Formula & Symmetry & Functional & Result \\
\hline
Ti8C2N3 & C2/m & r2SCAN & density 4.84 g/cm³; energy above competing phases 30 meV/atom; cohesive energy 6.48 eV/atom; states at Fermi level 0.51 per eV per atom \\
ullmannite-type PdSbTe & - & PBEsol & density 8.48 g/cm³; energy above competing phases -26 meV/atom; states at Fermi level 0.44 per eV per atom \\
La$_{3}$SnSi & No. 65 & r2SCAN+rVV10 & density 6.09 g/cm³; energy above competing phases 52 meV/atom; cohesive energy 4.96 eV/atom; states at Fermi level 0.73 per eV per atom \\
LiFeGe$_{2}$O$_{6}$ & No. 15 & r2SCAN+U & density 4.63 g/cm³; energy above competing phases 13 meV/atom \\
Mg$_{4}$Te$_{3}$Se & No. 115 & r2SCAN+rVV10 & density 3.69 g/cm³; energy above competing phases 18 meV/atom; cohesive energy 3.30 eV/atom \\
Pd$_{6}$Ag$_{5}$Ga & No. 71 & r2SCAN & density 10.92 g/cm³; energy above competing phases 6 meV/atom; cohesive energy 3.70 eV/atom; states at Fermi level 0.24 per eV per atom \\
Cu$_{2}$CdSnTe$_{3}$S & No. 8 & r2SCAN+rVV10 & density 5.88 g/cm³; energy above competing phases 32 meV/atom; cohesive energy 3.25 eV/atom \\
SrO3 & Aea2 & r2SCAN & density 3.95 g/cm³; energy above competing phases 73 meV/atom; cohesive energy 4.06 eV/atom \\
CaGaGe & No. 156 & rev-vdW-DF2 & density 4.50 g/cm³; energy above competing phases 34 meV/atom; states at Fermi level 0.37 per eV per atom \\
Y2O2(CN2) & P-3m1 & rev-vdW-DF2 & density 4.27 g/cm³; energy above competing phases -60 meV/atom \\
CuZn$_{3}$InS$_{5}$ & No. 20 & r2SCAN & density 4.39 g/cm³; energy above competing phases 5 meV/atom; cohesive energy 3.39 eV/atom \\
Ta$_{8}$Tc & No. 139 & r2SCAN+rVV10 & density 16.39 g/cm³; energy above competing phases 22 meV/atom; cohesive energy 8.28 eV/atom; states at Fermi level 0.90 per eV per atom \\